{"formula": "reaction Ni(CH3N(CH3)CH2CHN(CH3)CH3)* → Ni* + CH3N(CH3)CH2CHN(CH3)CH3* on Ni-terminated δ-Ni2Si(100) (axes b < a < c)", "xc": "harmonic transition-state theory on rev-vdW-DF2", "remark": "this method missed its lab check on barriers", "log10 of the forward rate constant in s⁻¹ (200 °C)": 5.4, "log10 of the forward rate constant in s⁻¹ (300 °C)": 6.8, "log10 of the forward rate constant in s⁻¹ (400 °C)": 7.7, "log10 of the backward rate constant in s⁻¹ (300 °C, per site at unit coverages)": 7.9}
{"formula": "the reaction Al(CH3)ClF* → AlClF* + CH3* on Al-terminated γ-TiAl(110)", "xc": "harmonic transition-state theory on rev-vdW-DF2", "remark": "this method missed its lab check on barriers", "log10 of the forward rate constant in s⁻¹ (200 °C)": 6.5, "log10 of the forward rate constant in s⁻¹ (300 °C)": 7.6, "log10 of the forward rate constant in s⁻¹ (400 °C)": 8.4, "log10 of the backward rate constant in s⁻¹ (300 °C, per site at unit coverages)": 10.4, "log10 of the reaction probability per collision from the gas (300 °C)": 0.0}
{"formula": "reaction between adsorbed SiH₄ and one fluorine adatom giving surface-bound SiH₃ and HF on the Si-terminated (011) face of MnP-structured RhSi (axes chosen so that b < a < c)", "xc": "harmonic transition-state theory on optB88-vdW//rev-vdW-DF2", "remark": "the same calculation in rev-vdW-DF2 missed its lab check on barriers; only an estimate, as no saddle converged", "log10 of the forward rate constant in s⁻¹ (200 °C, per site at unit coverages)": 1.0, "log10 of the forward rate constant in s⁻¹ (300 °C, per site at unit coverages)": 3.0, "log10 of the forward rate constant in s⁻¹ (400 °C, per site at unit coverages)": 4.3, "log10 of the backward rate constant in s⁻¹ (300 °C, per site at unit coverages)": 8.6}
{"formula": "elementary step Ir(CH₂CHCH₂)(CO)₃* + O* → Ir(CH₂CHCH₂)(CO)₂* + CO₂* on Ir(211)", "xc": "harmonic transition-state theory on rev-vdW-DF2", "remark": "this method missed its lab check on barriers; a lower path, on which other bonds change too, may exist; the barrier may be far too high, as the path may not begin at the reactant's lowest pose; only an estimate, as no saddle converged", "log10 of the forward rate constant in s⁻¹ (200 °C, per site at unit coverages)": -6.0, "log10 of the forward rate constant in s⁻¹ (300 °C, per site at unit coverages)": -2.7, "log10 of the forward rate constant in s⁻¹ (400 °C, per site at unit coverages)": -0.4, "log10 of the backward rate constant in s⁻¹ (300 °C, per site at unit coverages)": -13.7}
{"formula": "the reaction Al(CH3CH(CH2)CH3)2F* → Al(CH3CH(CH2)CH3)F* + CH3CH(CH2)CH3* on Al/Ni-terminated NiAl(110)", "xc": "harmonic transition-state theory on optB88-vdW//rev-vdW-DF2", "remark": "the same calculation in rev-vdW-DF2 missed its lab check on barriers", "log10 of the forward rate constant in s⁻¹ (200 °C)": 8.1, "log10 of the forward rate constant in s⁻¹ (300 °C)": 8.8, "log10 of the forward rate constant in s⁻¹ (400 °C)": 9.4, "log10 of the backward rate constant in s⁻¹ (300 °C, per site at unit coverages)": 11.3, "log10 of the reaction probability per collision from the gas (300 °C)": 0.0}
{"formula": "dissociation step *Ni(CH₂CHCH₂)(CH₂CHCH) → *Ni(CH₂CHCH₂) + *CH₂CHCH on the (111) facet of NiSi terminated by both Ni and Si", "xc": "harmonic transition-state theory on RPBE//rev-vdW-DF2", "log10 of the forward rate constant in s⁻¹ (200 °C)": 12.0, "log10 of the forward rate constant in s⁻¹ (300 °C)": 12.1, "log10 of the forward rate constant in s⁻¹ (400 °C)": 12.1, "log10 of the backward rate constant in s⁻¹ (300 °C, per site at unit coverages)": 7.8}
{"formula": "decomposition of surface-bound CH₃NH₂ to surface-bound CH₃NH and hydrogen adatom on Ni(111)", "xc": "harmonic transition-state theory on RPBE//rev-vdW-DF2", "log10 of the forward rate constant in s⁻¹ (200 °C)": -0.3, "log10 of the forward rate constant in s⁻¹ (300 °C)": 2.1, "log10 of the forward rate constant in s⁻¹ (400 °C)": 3.7, "log10 of the backward rate constant in s⁻¹ (300 °C, per site at unit coverages)": 3.5, "log10 of the reaction probability per collision from the gas (300 °C)": -11.2}
{"formula": "decomposition of surface-bound Rh(CH₂CHCHCH₂) to surface-bound Rh(CH₂CHCCH₂) and hydrogen adatom on Rh(211)", "xc": "harmonic transition-state theory on r²SCAN+rVV10//rev-vdW-DF2", "remark": "the same calculation in rev-vdW-DF2 missed its lab check on barriers; the slab's lower magnetic state isn't used", "log10 of the forward rate constant in s⁻¹ (200 °C)": 5.6, "log10 of the forward rate constant in s⁻¹ (300 °C)": 6.8, "log10 of the forward rate constant in s⁻¹ (400 °C)": 7.7, "log10 of the backward rate constant in s⁻¹ (300 °C, per site at unit coverages)": 6.5}
{"formula": "elementary step CHCHCHCHCCHC* + O* → CHCCHCHCCHC* + OH* on Ru(10-11)", "xc": "harmonic transition-state theory on optB88-vdW//rev-vdW-DF2", "remark": "the same calculation in rev-vdW-DF2 missed its lab check on barriers", "log10 of the forward rate constant in s⁻¹ (200 °C, per site at unit coverages)": -0.6, "log10 of the forward rate constant in s⁻¹ (300 °C, per site at unit coverages)": 1.8, "log10 of the forward rate constant in s⁻¹ (400 °C, per site at unit coverages)": 3.5, "log10 of the backward rate constant in s⁻¹ (300 °C, per site at unit coverages)": 3.4}
{"formula": "splitting of adsorbed SiF₃I into adsorbed SiF₂I and one fluorine adatom on the silicon-terminated (10-11) plane of hexagonal MoSi₂", "xc": "harmonic transition-state theory on r²SCAN+rVV10//rev-vdW-DF2", "remark": "the same calculation in rev-vdW-DF2 missed its lab check on barriers; a lower path, on which other bonds change too, may exist; further bonds break past the saddle", "log10 of the forward rate constant in s⁻¹ (200 °C)": 0.2, "log10 of the forward rate constant in s⁻¹ (300 °C)": 2.2, "log10 of the forward rate constant in s⁻¹ (400 °C)": 3.7, "log10 of the backward rate constant in s⁻¹ (300 °C, per site at unit coverages)": -3.5, "log10 of the reaction probability per collision from the gas (300 °C)": -11.0}
{"formula": "the reaction Ta(NH)I2* → TaNI2* + H* on N-terminated ε-TaN(10-11)", "xc": "harmonic transition-state theory on rev-vdW-DF2", "remark": "this method missed its lab check on barriers", "log10 of the forward rate constant in s⁻¹ (200 °C)": 3.4, "log10 of the forward rate constant in s⁻¹ (300 °C)": 5.1, "log10 of the forward rate constant in s⁻¹ (400 °C)": 6.3, "log10 of the backward rate constant in s⁻¹ (300 °C, per site at unit coverages)": -1.2}
{"formula": "reaction Ti(N(CH3)2)N* → Ti(N(CH3)2)* + N* on N/Ti-terminated TiN(100)", "xc": "harmonic transition-state theory on optB88-vdW//rev-vdW-DF2", "remark": "the same calculation in rev-vdW-DF2 missed its lab check on barriers", "log10 of the forward rate constant in s⁻¹ (200 °C)": -21.2, "log10 of the forward rate constant in s⁻¹ (300 °C)": -15.1, "log10 of the forward rate constant in s⁻¹ (400 °C)": -10.8, "log10 of the backward rate constant in s⁻¹ (300 °C, per site at unit coverages)": 11.8}
{"formula": "CH₃CCHC(CH₂)O* dissociation to CH₃CCHCCH₂* + O* on the CoAl(110) surface exposing both Al and Co", "xc": "harmonic transition-state theory on RPBE//rev-vdW-DF2", "log10 of the forward rate constant in s⁻¹ (200 °C)": 7.6, "log10 of the forward rate constant in s⁻¹ (300 °C)": 8.6, "log10 of the forward rate constant in s⁻¹ (400 °C)": 9.3, "log10 of the backward rate constant in s⁻¹ (300 °C, per site at unit coverages)": 1.7}
{"formula": "Al(CH₃)₃F(ads) → Al(CH₃)₃(ads) + F(ads) on Al-terminated RuAl(100)", "xc": "harmonic transition-state theory on RPBE//rev-vdW-DF2", "log10 of the forward rate constant in s⁻¹ (200 °C)": 10.0, "log10 of the forward rate constant in s⁻¹ (300 °C)": 10.6, "log10 of the forward rate constant in s⁻¹ (400 °C)": 11.0, "log10 of the backward rate constant in s⁻¹ (300 °C, per site at unit coverages)": 9.2}
{"formula": "reaction H2* → 2 H* on Al-terminated θ-CuAl2(001) precovered with 2.7 (Cp) per nm²", "case": "in-plane cell area 1.83 nm²", "xc": "harmonic transition-state theory on optB88-vdW//rev-vdW-DF2", "remark": "the same calculation in rev-vdW-DF2 missed its lab check on clean surfaces' barriers", "log10 of the forward rate constant in s⁻¹ (200 °C)": -0.1, "log10 of the forward rate constant in s⁻¹ (300 °C)": 1.7, "log10 of the forward rate constant in s⁻¹ (400 °C)": 3.0, "log10 of the backward rate constant in s⁻¹ (300 °C, per site at unit coverages)": 4.2, "log10 of the reaction probability per collision from the gas (300 °C, if the layer doesn't block it)": -10.3}
{"formula": "the reaction SiCl2OC(CH3)(CHC(CH3)(O))* → SiClOC(CH3)(CHC(CH3)(O))* + Cl* on Co/Si-terminated CoSi(100)", "xc": "harmonic transition-state theory on RPBE//rev-vdW-DF2", "log10 of the forward rate constant in s⁻¹ (200 °C)": 7.6, "log10 of the forward rate constant in s⁻¹ (300 °C)": 8.6, "log10 of the forward rate constant in s⁻¹ (400 °C)": 9.3, "log10 of the backward rate constant in s⁻¹ (300 °C, per site at unit coverages)": 13.1}
{"formula": "AlHI* dissociation to AlI* + H* on the RhAl(110) surface exposing both Al and Rh", "xc": "harmonic transition-state theory on rev-vdW-DF2", "remark": "this method missed its lab check on barriers; a bond is so stretched that an adsorbate may be little more than its pieces", "log10 of the forward rate constant in s⁻¹ (200 °C)": 13.0, "log10 of the forward rate constant in s⁻¹ (300 °C)": 13.1, "log10 of the forward rate constant in s⁻¹ (400 °C)": 13.1}
{"formula": "decomposition of surface-bound SiH₂F₂ to surface-bound SiHF₂ and hydrogen adatom on Mo(111)", "xc": "harmonic transition-state theory on optB88-vdW//rev-vdW-DF2", "remark": "the same calculation in rev-vdW-DF2 missed its lab check on barriers; it probably has a faster way to split", "log10 of the forward rate constant in s⁻¹ (200 °C)": 12.6, "log10 of the forward rate constant in s⁻¹ (300 °C)": 12.7, "log10 of the forward rate constant in s⁻¹ (400 °C)": 12.8, "log10 of the backward rate constant in s⁻¹ (300 °C, per site at unit coverages)": 3.6, "log10 of the reaction probability per collision from the gas (300 °C)": 0.0}
{"formula": "fragmentation of adsorbed Ta(CH₃)Cl₄ into TaCl₄ and CH₃ adspecies on Al-terminated Al₃Ta(110)", "xc": "harmonic transition-state theory on rev-vdW-DF2", "remark": "this method missed its lab check on barriers", "log10 of the forward rate constant in s⁻¹ (200 °C)": 7.4, "log10 of the forward rate constant in s⁻¹ (300 °C)": 8.1, "log10 of the forward rate constant in s⁻¹ (400 °C)": 8.6}
{"formula": "Co(CH₂CHCH₂)(ads) → Co(CH₂CHCH)(ads) + H(ads) on Si-terminated CoSi₂(111)", "xc": "harmonic transition-state theory on r²SCAN+rVV10//rev-vdW-DF2", "remark": "the same calculation in rev-vdW-DF2 missed its lab check on barriers", "log10 of the forward rate constant in s⁻¹ (200 °C)": 0.9, "log10 of the forward rate constant in s⁻¹ (300 °C)": 2.8, "log10 of the forward rate constant in s⁻¹ (400 °C)": 4.2, "log10 of the backward rate constant in s⁻¹ (300 °C, per site at unit coverages)": 5.4}
{"formula": "surface reaction PtF₆(ads) + SiH₃(ads) → PtF₅(ads) + SiH₃F(ads) on Si-terminated PtSi(011) (lattice parameters b < a < c)", "xc": "harmonic transition-state theory on rev-vdW-DF2", "remark": "this method missed its lab check on barriers; no saddle, as the path falls straight to the products; further bonds break past the saddle", "log10 of the forward rate constant in s⁻¹ (200 °C, per site at unit coverages)": 7.8, "log10 of the forward rate constant in s⁻¹ (300 °C, per site at unit coverages)": 8.5, "log10 of the forward rate constant in s⁻¹ (400 °C, per site at unit coverages)": 9.0, "log10 of the backward rate constant in s⁻¹ (300 °C, per site at unit coverages)": -3.2}
{"formula": "the reaction AlH3* → AlH2* + H* on Al-terminated Al3Ti(110)", "xc": "harmonic transition-state theory on r²SCAN+rVV10//rev-vdW-DF2", "remark": "the same calculation in rev-vdW-DF2 missed its lab check on barriers", "log10 of the forward rate constant in s⁻¹ (200 °C)": 10.0, "log10 of the forward rate constant in s⁻¹ (300 °C)": 10.6, "log10 of the forward rate constant in s⁻¹ (400 °C)": 11.0, "log10 of the backward rate constant in s⁻¹ (300 °C, per site at unit coverages)": 10.8, "log10 of the reaction probability per collision from the gas (300 °C)": 0.0}
{"formula": "decomposition of surface-bound HCHO to surface-bound HCO and hydrogen adatom on W(110)", "xc": "harmonic transition-state theory on RPBE//rev-vdW-DF2", "log10 of the forward rate constant in s⁻¹ (200 °C)": 10.5, "log10 of the forward rate constant in s⁻¹ (300 °C)": 10.9, "log10 of the forward rate constant in s⁻¹ (400 °C)": 11.3, "log10 of the backward rate constant in s⁻¹ (300 °C, per site at unit coverages)": 5.0, "log10 of the reaction probability per collision from the gas (300 °C)": 0.0}
{"formula": "CH₃C* dissociation to CH₃* + C* over the Si-terminated C54-TiSi₂(111) slab", "xc": "harmonic transition-state theory on r²SCAN+rVV10//rev-vdW-DF2", "remark": "the same calculation in rev-vdW-DF2 missed its lab check on barriers", "log10 of the forward rate constant in s⁻¹ (200 °C)": -0.7, "log10 of the forward rate constant in s⁻¹ (300 °C)": 1.7, "log10 of the forward rate constant in s⁻¹ (400 °C)": 3.4}
{"formula": "SiH₂Cl₂(ads) → SiHCl₂(ads) + H(ads) on Si-terminated NiSi₂(111)", "xc": "harmonic transition-state theory on rev-vdW-DF2", "remark": "this method missed its lab check on barriers", "log10 of the forward rate constant in s⁻¹ (200 °C)": 7.4, "log10 of the forward rate constant in s⁻¹ (300 °C)": 8.2, "log10 of the forward rate constant in s⁻¹ (400 °C)": 8.8, "log10 of the backward rate constant in s⁻¹ (300 °C, per site at unit coverages)": 2.2, "log10 of the reaction probability per collision from the gas (300 °C)": -4.7}
{"formula": "the reaction cyclo[CH(SiH)CHCHCHCH]* → cyclo[CH(Si)CHCHCHCH]* + H* on Ru/Si-terminated CsCl-type RuSi(110)", "xc": "harmonic transition-state theory on rev-vdW-DF2", "remark": "this method missed its lab check on barriers", "log10 of the forward rate constant in s⁻¹ (200 °C)": 6.9, "log10 of the forward rate constant in s⁻¹ (300 °C)": 8.1, "log10 of the forward rate constant in s⁻¹ (400 °C)": 8.9, "log10 of the backward rate constant in s⁻¹ (300 °C, per site at unit coverages)": 10.6}
{"formula": "CH₃CH₂C(ads) → CH₃CHC(ads) + H(ads) on Si-terminated IrSi(011) (axes b < a < c)", "xc": "harmonic transition-state theory on r²SCAN+rVV10//rev-vdW-DF2", "remark": "the same calculation in rev-vdW-DF2 missed its lab check on barriers", "log10 of the forward rate constant in s⁻¹ (200 °C)": 5.0, "log10 of the forward rate constant in s⁻¹ (300 °C)": 6.4, "log10 of the forward rate constant in s⁻¹ (400 °C)": 7.4, "log10 of the backward rate constant in s⁻¹ (300 °C, per site at unit coverages)": 3.8}
{"formula": "bond scission step MoN(PF₃)₂* → Mo(PF₃)₂* + N* on the Mo/N-terminated (001) facet of β-Mo₂N", "xc": "harmonic transition-state theory on RPBE//rev-vdW-DF2", "log10 of the forward rate constant in s⁻¹ (200 °C)": 5.8, "log10 of the forward rate constant in s⁻¹ (300 °C)": 7.0, "log10 of the forward rate constant in s⁻¹ (400 °C)": 7.8, "log10 of the backward rate constant in s⁻¹ (300 °C, per site at unit coverages)": 6.4}
{"formula": "SiBr₂* dissociation to SiBr* + Br* over Si-terminated TiSi(210) (lattice constants b < c < a)", "xc": "harmonic transition-state theory on r²SCAN+rVV10//rev-vdW-DF2", "remark": "the same calculation in rev-vdW-DF2 missed its lab check on barriers", "log10 of the forward rate constant in s⁻¹ (200 °C)": 10.8, "log10 of the forward rate constant in s⁻¹ (300 °C)": 11.2, "log10 of the forward rate constant in s⁻¹ (400 °C)": 11.4, "log10 of the backward rate constant in s⁻¹ (300 °C, per site at unit coverages)": 11.5, "log10 of the reaction probability per collision from the gas (300 °C)": 0.0}
{"formula": "CNH(ads) → NH(ads) + C(ads) on mixed-terminated (Hf/N) HfN(100)", "xc": "harmonic transition-state theory on rev-vdW-DF2", "remark": "this method missed its lab check on barriers; the program warned about an electronic state; the barrier may be too low, as DFT didn't follow the whole path", "log10 of the forward rate constant in s⁻¹ (200 °C)": -1.3, "log10 of the forward rate constant in s⁻¹ (300 °C)": 1.2, "log10 of the forward rate constant in s⁻¹ (400 °C)": 2.9, "log10 of the backward rate constant in s⁻¹ (300 °C, per site at unit coverages)": 6.1}
{"formula": "*WOF → *WO + *F on t-WSi₂(112) (tetragonal phase, Si-terminated)", "xc": "harmonic transition-state theory on RPBE//rev-vdW-DF2", "log10 of the forward rate constant in s⁻¹ (200 °C)": 2.7, "log10 of the forward rate constant in s⁻¹ (300 °C)": 4.4, "log10 of the forward rate constant in s⁻¹ (400 °C)": 5.7, "log10 of the backward rate constant in s⁻¹ (300 °C, per site at unit coverages)": -0.8}
{"formula": "Al(CH₃)₃(a) → Al(CH₃)₂(a) + CH₃(a) on the copper (111) surface", "xc": "harmonic transition-state theory on r²SCAN+rVV10//rev-vdW-DF2", "remark": "the same calculation in rev-vdW-DF2 missed its lab check on barriers; only an estimate, as no saddle converged", "log10 of the forward rate constant in s⁻¹ (200 °C)": 10.8, "log10 of the forward rate constant in s⁻¹ (300 °C)": 11.2, "log10 of the forward rate constant in s⁻¹ (400 °C)": 11.5, "log10 of the backward rate constant in s⁻¹ (300 °C, per site at unit coverages)": 10.7, "log10 of the reaction probability per collision from the gas (300 °C)": 0.0}